| Crystal | Space group | Functional | Result |
|---|---|---|---|
| Cs₂Se₂ | Pbam | r2SCAN+rVV10 | effective mass of electrons along the crystallographic a axis 1.0 mₑ; effective mass of electrons along the crystallographic c axis 1.5 mₑ; electron mass parallel to the b-axis 1.8 mₑ |
| URbCsO₄ | I4mm | r2SCAN shifted to the HSE06 gap | threshold energy for direct absorption of 1 per micrometer 4.61 eV; calculated optical absorption onset relative to Eg 0.89 eV; threshold energy for direct absorption of 10 per micrometer 4.65 eV; 589 nm absorption coefficient due to k-conserving transitions 0.00 per μm; theoretical maximum power conversion efficiency of a 0.5 μm thick solar cell from direct absorption 0.0 % |
| AgK₂ClF₆ | P-1 | r2SCAN | 3p orbital population per K atom (occupied states) 6.0; VBM-referenced center of mass of the occupied K 3p partial DOS -10.62 eV; 4d orbital population per Ag atom (occupied states) 8.9; VBM-referenced center of mass of the occupied Ag 4d partial DOS -3.78 eV; 3p orbital population per Cl atom (occupied states) 4.6; VBM-referenced center of mass of the occupied Cl 3p partial DOS -1.53 eV |
| MgZrIn2 | I4/mmm | r2SCAN | average interband ε₂ between 800 and 2500 nm 26 |